{"compound": "orthorhombic ZrSi2 (zirconium disilicide)", "space_group": "Cmcm, no. 63", "system": "Zr(i)", "method": "PBEsol", "remark": "the same calculation in r2SCAN missed its lab check on diffusion in compounds; a lower path may exist", "migration barrier (along c) [eV]": 0.50, "activation energy of diffusion, formation plus migration (along c, stoichiometric crystal at 300 °C) [eV]": 6.76, "saddle-point energy relative to the unreconstructed defect (along c) [eV]": 0.50}
{"compound": "diamond-cubic Ge", "space_group": "Fd-3m", "system": "Pd migration by the interstitial mechanism, path: the lowest for long-range travel, charge 0", "method": "r2SCAN", "migration barrier [eV]": 0.09}
{"compound": "monoclinic HfZrO4 (HZO)", "space_group": "Pc, no. 7", "system": "interstitial In diffusion, an ordered alloy, path: the lowest for long-range travel along one line, charge +1", "method": "PBEsol", "remark": "not checked against measurements", "migration barrier [eV]": 1.41}
{"compound": "diffusion of the Sc vacancy along the coincidence interface of Al3Sc(111) with N-terminated WC-type TaN(0001)", "system": "matched at 1:4 surface cells, rotated by 0°, TaN strained by -1.6% and -1.6%", "method": "RPBE", "remark": "the same calculation in r2SCAN missed its lab check; an idealized interface", "migration barrier (along [10-1]) [eV]": 2.29, "migration barrier (along [-12-1]) [eV]": 2.29, "migration barrier in the easiest direction minus the bulk's [eV]": -0.94, "migration barrier in the easiest direction minus the bulk's, plus the segregation energy [eV]": -1.58}
{"compound": "Mo (molybdenum)", "system": "interstitial B diffusion, path: the lowest for long-range travel", "method": "r2SCAN", "migration barrier [eV]": 1.30}
{"compound": "diffusion of the Si vacancy along the Σ5 (310)[001] symmetric tilt grain boundary in fluorite NiSi2", "method": "RPBE", "remark": "not checked against measurements", "migration barrier (along [001]) [eV]": 0.98, "migration barrier (along [1-30]) [eV]": 0.76, "migration barrier in the easiest direction minus the bulk's [eV]": -0.44, "migration barrier in the easiest direction minus the bulk's, plus the segregation energy [eV]": -0.27}
{"compound": "diffusion of the Si vacancy along the coincidence interface of tetragonal MoSi2(110) with Ta-terminated WC-type TaN(0001)", "system": "matched at 4:9 surface cells, rotated by 0.1°, TaN strained by 2.8% and 2.5%", "method": "r2SCAN", "remark": "this method missed its lab check; an idealized interface", "migration barrier (along [-111]) [eV]": 1.24, "migration barrier (in the plane, perpendicular to [-111]) [eV]": 1.45, "migration barrier in the easiest direction minus the bulk's [eV]": 0.66, "migration barrier in the easiest direction minus the bulk's, plus the segregation energy [eV]": -1.28}
{"compound": "cubic Al3Sc (scandium trialuminide)", "space_group": "Pm-3m, no. 221", "system": "Sc(i)", "method": "r2SCAN", "remark": "this method missed its lab check on diffusion in compounds; its lowest form is Sc on Al's site plus Al interstitial", "migration barrier [eV]": 0.72, "activation energy of diffusion, formation plus migration (stoichiometric crystal at 300 °C) [eV]": 5.06, "saddle-point energy relative to the unreconstructed defect [eV]": 0.58}